First-principles data

Task: estimate the PBE0-D3(BJ)//ωB97X-D3(BJ) result for the gas-phase dissociative electron attachment e⁻ + Mo(EtCp)(CO)2 → Mo(CO)2 + EtCp⁻ (remark: not checked against measurements; a ground state's spin is unsure).
Answer: thermochemical threshold Eth(0 K) 2.70 eV

Q: What does B3LYP-D4/C-PCM give for the second transition state in the aqueous cleavage of the Ge-O bond of GeCl3-OGeH3 (a cluster model of GeO2) by HCl (3 further explicit waters, etchant at 1 mol/L, its parts already together, associative path; at this point: H transfer)?
A: The internuclear distance of the scissile Ge–O bond to the leaving group is 1.929 angstrom and the modulus of the imaginary frequency ωi is 548 cm⁻¹.

Q: What does TASK on r²SCAN geometries give for 3C-SiC:As (F-43m, [As] = 1.5×10²¹ cm⁻³, 3.12% of C sites) (periodic dopants in charge state q = 0, undoped lattice parameters from r2SCAN, w/o SOC) (remark: the same calculation in HSE06 missed its lab check)?
A: The calculated bandgap shift upon doping, measured between the host-like band edges is -0.196 eV.

Task: estimate the CCSD(T)//ωB97X-D3(BJ) result for the gas-phase oxidative addition Ir(EtCp) + CH4 → IrH(EtCp)(CH3) (remark: the same calculation in ωB97M-V missed its lab check on transition metals' reaction enthalpies; strong spin-orbit coupling is left out).
Answer: ΔH_rxn at 298 K -233.7 kJ mol⁻¹

Task: estimate the harmonic transition-state theory on rev-vdW-DF2 result for the transfer of one iodine atom from adsorbed Mo(NH₂)I₂ to the Mo/N-terminated β-Mo₂N(001) surface to leave adsorbed Mo(NH₂)I (remark: this method missed its lab check on barriers; the program warned about an electronic state).
Answer: log10(k1/s⁻¹), forward step, T = 200 °C 10.1, log10(k1/s⁻¹), forward step, T = 300 °C 10.5, log10(k1/s⁻¹), forward step, T = 400 °C 10.8 and lg(k_rev/s⁻¹) at 300 °C, site-normalised, unit coverages 5.9

Q: What does transition-state theory on r²SCAN+rVV10 give for a single Co adatom on monolayer h-BN (remark: this method missed its lab check on barriers)?
A: The hopping rate per path in the easiest direction at 25 °C is 2.1e+10 s⁻¹ and the hopping rate per path in the easiest direction at 100 °C is 6e+10 s⁻¹.

Task: estimate the HSE06 on r²SCAN geometries result for interstitial lithium at an intrinsic stacking fault on the (111) plane of gallium(III) antimonide in #216 (charge state +1) (remark: not checked against measurements).
Answer: minimum segregation energy over sites in the planar fault, for the side of the polar fault on which the defect has the lower energy, negative if bound to the fault 0.003 eV and dopant segregation energy at the most favorable site near the fault, taken from the side of the polar fault with the lower dopant energy, negative values meaning segregation is favored -0.006 eV

Task: estimate the RPBE//r²SCAN+rVV10 result for the etch step (*Si)2(*SiH)Si(OH) + HBr(g) → (*Si)2(*SiH)SiBr + H2O(g) (HBr replacing OH) on Si(100)-(2×1) slab, one OH plus one H per dimer, every OH on the same row side (1.18 nm² slab cell) (remark: r2SCAN+rVV10 missed its lab check on barriers; a higher saddle may lie on the way; the saddle covers only a later part of the step; the saddle covers only part of the step).
Answer: reverse barrier from the adsorbed products 0.81 eV

Q: What does ωB97M(2)//PBE0-D3(BJ) give for the gas-phase reaction RhCp(cod) → Rh(cod) + Cp (cod: 1,5-cyclooctadiene) (remark: not checked against measurements; far from the other functionals)?
A: The bond dissociation energy at 298 K (as an enthalpy) is 436.0 kJ mol⁻¹.

Q: What does DD-r²SCAN give for interstitial As in zinc-blende GaAs in F-43m (in its lowest form at each charge)?
A: The lowest principal elastic dipole moment at charge 0 (positive sign: defect expands the lattice) is 6.4 eV, the middle principal value of the elastic dipole tensor Pij at q = 0 (positive = expands the crystal) is 12.3 eV and the elastic dipole tensor, max. principal value (q = 0, > 0 for expansion) is 19.1 eV.

Task: estimate the DFT-r2SCAN result for Hᵢ–F_O in cubic yttrium sesquioxide in #206 (most favourable atomic arrangement for each defect charge) (remark: not checked against measurements).
Answer: defect relaxation volume for q = 0 3.8 Å^3, biaxial strain coefficient of the defect formation energy ((001) plane, tensile positive), lowest value over all orientations, charge state 0 -41 meV/%, largest (most positive or least negative) strain derivative of the formation energy among defect orientations, (001) biaxial tension, q = 0 -27 meV/%, rate of change of the formation energy with uniaxial-stress tensile strain along [110], q = 0, lowest value over orientations -25 meV/% and strain derivative of the defect formation energy for uniaxial stress along [110] (tensile strain positive), charge state 0, maximum over defect orientations -5 meV/%

Task: estimate the DFT-r2SCAN result for gallium-doped Si₃Ge (P-4m2) with [Ga_Si] = 1.5×10²¹ cm⁻³ (4.17% of that sublattice) (ordered alloy, periodic array of neutral dopants, site beside 2 Si and 2 Ge, at the undoped r2SCAN lattice, site symmetry mm2) (remark: not checked against measurements; another form is close in energy, and other methods may prefer it).
Answer: change in Fermi level penetration into the valence band caused by the spin–orbit interaction (undoped host, rigid-band model, matched hole concentration) 0.037 eV